DFT results

r2SCAN + SOC gives RbNaBr₂ (space group R3̄m) a VB spin splitting of 0.00 meV, an α (VB spin splitting) of 0.00 eV Å, a magnitude of the conduction-band spin splitting of 0.00 meV and a spin-splitting coefficient α_CB of 0.00 eV Å.